amorphous InGaZnO4 of low density (4.75 g/cm³), O atom (bonded to 2 In, 1 Ga and 1 Zn; 2.66 Å from the defect) at an O vacancy (charge +2; the missing O was bonded to 3 In and 1 Ga; nearest metals In at 2.0 Å, Ga at 2.2 Å, In at 2.4 Å, In at 2.8 Å and Zn at 3.5 Å) by LAK on r²SCAN geometries (remark: such values missed their lab check; a learned potential made the glass) => oxygen-17 quadrupolar coupling C_Q -1.61 MHz